gas-phase reaction Sn(OiPr)4 + HF → SnF(OiPr)3 + iPrOH / PBE0-D3(BJ) (remark: not checked against measurements; the saddle lies below the separated products; the reactants first form a complex; the barrier from the reactants' complex may be much higher) / ΔH‡ (298 K), one step, relative to separated reactants -31.3 kJ/mol / ΔS‡ (298 K, 1 bar), one step, relative to separated reactants -135 J/(mol K)
gas-phase abstraction WH2Cp2 + H → WHCp2 + H2 / PW6B95-D3(BJ)//ωB97X-D3(BJ) (remark: the same calculation in ωB97M-V missed its lab check on activation energies; strong spin-orbit coupling is left out) / activation enthalpy ΔH‡ at 298 K for the doublet pathway from isolated reactants -53.2 kJ/mol
gas-phase reaction GaH2(NCO) → GaH + HNCO / ωB97M(2)//PBE0-D3(BJ) (remark: not checked against measurements) / one-step enthalpy of the transition state relative to the reactants at 298 K 256.2 kJ/mol
gas-phase reaction CdMe2 + NH3 → CdMe(NH2) + CH4 / ωB97M(2)//PBE0-D3(BJ) (remark: not checked against measurements; a structure keeps a stray imaginary mode; the barrier from the reactants' complex may be much higher) / ΔH‡ (298 K), one step, relative to separated reactants 125.7 kJ/mol
the gas-phase reaction HfCl4 + cyclo[NHSiH2NHSiH2] → Hf(NHSiH2NHSiH2Cl)Cl3, second reactant: a molecular model of a silazane ring of two Si; surface modeled: silicon nitride / CCSD(T)//ωB97X-D3(BJ) (remark: not checked against measurements; a structure keeps a stray imaginary mode; its basis overbinds saddles with such heavy atoms, so the barrier is probably too low) / enthalpy barrier at 298 K with respect to the free reactants on the singlet potential energy surface -21.8 kJ/mol
the gas-phase reaction GaH2(OEt) → GaH3 + MeCHO / ωB97M-V//PBE0-D3(BJ) (remark: not checked against measurements; the saddle lies below the separated products) / one-step enthalpy of the transition state relative to the reactants at 298 K 121.9 kJ/mol / ΔG‡ (298 K, 1 bar), one step 124 kJ/mol / ΔG‡ (500 K, 1 bar), one step 125 kJ/mol / ΔG‡ (700 K, 1 bar), one step 126 kJ/mol
the gas-phase ligand exchange Si(CH3)3(N(CH3)2) + AlH3 → SiH(CH3)3 + AlH2(N(CH3)2) / CCSD(T)//ωB97X-D3(BJ) (remark: not checked against measurements) / enthalpy barrier at 298 K with respect to the free reactants on the singlet potential energy surface -16.1 kJ/mol
gas-phase silyl group transfer between Nb(CH₃O)₅ and SiH₄ producing Nb(CH₃O)₄(SiH₃) and CH₃OH / PBE0-D3(BJ)//ωB97X-D3(BJ) (remark: not checked against measurements) / enthalpy barrier at 298 K with respect to the free reactants on the singlet potential energy surface 111.1 kJ/mol
gas-phase oxidative addition Rh(C2H4)Cp + NH3 → RhH(C2H4)(NH2)Cp / PBE0-D3(BJ)//ωB97X-D3(BJ) (remark: the same calculation in ωB97M-V missed its lab check on activation energies) / enthalpy barrier at 298 K with respect to the free reactants on the singlet potential energy surface 23.2 kJ/mol
insertion reaction SiH(CH₃)₃ + SiH₂ → CH₃SiH₂SiH(CH₃)CH₃ in the gas phase / CCSD(T)//ωB97X-D3(BJ) (remark: the same calculation in ωB97M-V missed its lab check on activation energies) / enthalpy barrier at 298 K with respect to the free reactants on the singlet potential energy surface 47.0 kJ/mol
gas-phase reaction Al(CH3CH(CH2)CH3)2(Me-amd) → Al(CH3CH(CH2)CH3)(Me-amd)(CH3) + CH3CHCH2, Me-amd: N,N'-dimethylacetamidinate / optB88-vdW//PBE0-D3(BJ) (remark: the same calculation in ωB97M-V missed its lab check on main-group barriers) / Eyring activation enthalpy at 298 K (single step) 195.6 kJ/mol
the gas-phase reaction Ge(vinyl)4 → GeH(vinyl)3 + C2H2 / r²SCAN-D4//PBE0-D3(BJ) (remark: not checked against measurements; a lower saddle may have been missed) / one-step enthalpy of the transition state relative to the reactants at 298 K 334.5 kJ/mol
gas-phase reaction AlCl₃ + HI → AlCl₂I + HCl / CCSD(T)//ωB97X-D3(BJ) (remark: the same calculation in ωB97M-V missed its lab check on activation energies; the saddle lies below the separated products; its basis overbinds saddles with such heavy atoms, so the barrier is probably too low) / enthalpy barrier at 298 K with respect to the free reactants on the singlet potential energy surface 2.6 kJ/mol
the gas-phase reaction Hf(tBu)Cl3 → HfHCl3 + Me2C=CH2 / r²SCAN-D4//PBE0-D3(BJ) (remark: not checked against measurements) / one-step enthalpy of the transition state relative to the reactants at 298 K 124.4 kJ/mol
the gas-phase reaction NiCp2 + NH3 → NiCp(NH2) + CpH / PBE0-D3(BJ) (remark: not checked against measurements; the barrier from the reactants' complex may be much higher) / ΔH‡ (298 K), one step, relative to separated reactants 124.5 kJ/mol / ΔS‡ (298 K, 1 bar), one step, relative to separated reactants -125 J/(mol K)
gas-phase reaction SiHMe(OEt)2 + NH3 → SiH(NH2)(OEt)2 + CH4 / r²SCAN-D4//PBE0-D3(BJ) (remark: not checked against measurements; the barrier from the reactants' complex may be much higher) / ΔH‡ (298 K), one step, relative to separated reactants 178.2 kJ/mol
gas-phase reaction Mo(CO)5 + cyclo[NHSiH2NHSiH2] → MoH(cyclo[NSiH2NHSiH2])(CO)5, second reactant: a molecular model of a silazane ring of two Si; surface modeled: silicon nitride / ωB97M-V//ωB97X-D3(BJ) (remark: not checked against measurements; a structure keeps a stray imaginary mode) / enthalpy barrier at 298 K with respect to the free reactants on the singlet potential energy surface 80.1 kJ/mol
gas-phase protolysis MoCp(CO)2(NO) + HI → MoI(CO)2(NO) + CpH / PBE0-D3(BJ)//ωB97X-D3(BJ) (remark: the same calculation in ωB97M-V missed its lab check on activation energies; the saddle lies below the separated products) / enthalpy barrier at 298 K with respect to the free reactants on the singlet potential energy surface 79.1 kJ/mol
gas-phase reaction WF6 + B(OH)(OSiH3)2 → W(OB(OSiH3)2)F5 + HF, second reactant: a molecular model of boron's hydroxyl; surface modeled: silica / r²SCAN-D4//ωB97X-D3(BJ) (remark: not checked against measurements) / enthalpy barrier at 298 K with respect to the free reactants on the singlet potential energy surface 71.6 kJ/mol
gas-phase reaction Mo(NtBu)2(NMe2)2 + NH3 → Mo(NtBu)2(NH2)(NMe2) + HNMe2 / r²SCAN-D4//PBE0-D3(BJ) (remark: not checked against measurements; the barrier from the reactants' complex may be much higher) / ΔH‡ (298 K), one step, relative to separated reactants 37.8 kJ/mol
gas-phase reaction Al(CH2CHCH2)Cl2 → Al(CH2CHCH)Cl + HCl / ωB97M-V//PBE0-D3(BJ) (remark: this method missed its lab check on main-group barriers; the saddle lies below the separated products) / Eyring activation enthalpy at 298 K (single step) 223.2 kJ/mol
gas-phase silyl group transfer between Al(CH₃)₂Cl and SiHCl₃ producing Al(SiCl₃)(CH₃)₂ and HCl / CCSD(T)//ωB97X-D3(BJ) (remark: not checked against measurements) / enthalpy barrier at 298 K with respect to the free reactants on the singlet potential energy surface 166.5 kJ/mol
gas-phase reaction BEt3 + HF → BEt2F + C2H6 / PBE0-D3(BJ) (remark: not checked against measurements; the barrier from the reactants' complex may be much higher) / ΔH‡ (298 K), one step, relative to separated reactants 66.7 kJ/mol / ΔS‡ (298 K, 1 bar), one step, relative to separated reactants -142 J/(mol K)
gas-phase reaction HfCpCl3 + Si(OCH3)(OSiH3)3 → Hf(OSi(OSiH3)3)CpCl2 + CH3Cl, second reactant: a molecular model of a methoxy group; surface modeled: silica / ωB97M-V//ωB97X-D3(BJ) (remark: not checked against measurements) / enthalpy barrier at 298 K with respect to the free reactants on the singlet potential energy surface 171.4 kJ/mol
gas-phase reaction SiCl3CH3 → SiCl2CH2 + HCl / r²SCAN+rVV10//PBE0-D3(BJ) (remark: the same calculation in ωB97M-V missed its lab check on main-group barriers; the saddle lies below the separated products) / Eyring activation enthalpy at 298 K (single step) 326.0 kJ/mol
the gas-phase reaction SnH3(OiPr) → SnH3(OH) + propene / CCSD(T)//PBE0-D3(BJ) (remark: not checked against measurements) / one-step enthalpy of the transition state relative to the reactants at 298 K 254.4 kJ/mol
the gas-phase reaction P(OtBu)3 + NH3 → P(NH2)(OtBu)2 + tBuOH / ωB97M(2)//PBE0-D3(BJ) (remark: not checked against measurements; the barrier from the reactants' complex may be much higher) / ΔH‡ (298 K), one step, relative to separated reactants 153.8 kJ/mol
oxidative addition reaction Pt(CH₃)₂(CO)₂ + NH₃ → PtH(CH₃)₂(NH₂)(CO)₂ in the gas phase / PBE0-D3(BJ)//ωB97X-D3(BJ) (remark: the same calculation in ωB97M-V missed its lab check on activation energies) / enthalpy barrier at 298 K with respect to the free reactants on the singlet potential energy surface 265.8 kJ/mol
gas-phase reaction Zr(OMe)4 → ZrH(OMe)3 + HCHO / ωB97M-V//PBE0-D3(BJ) (remark: not checked against measurements; the saddle lies below the separated products) / one-step enthalpy of the transition state relative to the reactants at 298 K 228.1 kJ/mol / ΔG‡ (298 K, 1 bar), one step 225 kJ/mol / ΔG‡ (500 K, 1 bar), one step 220 kJ/mol / ΔG‡ (700 K, 1 bar), one step 214 kJ/mol
gas-phase reaction AlH2(CH3) → AlH + CH4 / optB88-vdW//PBE0-D3(BJ) (remark: the same calculation in ωB97M-V missed its lab check on main-group barriers) / Eyring activation enthalpy at 298 K (single step) 273.0 kJ/mol
gas-phase reaction SiH4 → SiH2 + H2 / r²SCAN+rVV10//PBE0-D3(BJ) (remark: the same calculation in ωB97M-V missed its lab check on main-group barriers; the saddle lies below the separated products) / Eyring activation enthalpy at 298 K (single step) 218.5 kJ/mol
gas-phase reaction WCl6 + HF → WFCl5 + HCl / PBE0-D3(BJ) (remark: not checked against measurements; the barrier from the reactants' complex may be much higher) / ΔH‡ (298 K), one step, relative to separated reactants 88.8 kJ/mol / ΔS‡ (298 K, 1 bar), one step, relative to separated reactants -128 J/(mol K)